Calculated properties

Task: estimate the PBE result for La4Hf2ZrO12 [R-3, rhombohedral] (remark: doubtful: it includes the strain energy of another functional's geometry).
Answer: ΔH_mix relative to La4Zr3O12 (R-3) and La4Hf3O12 (R-3) 1.814 meV/atom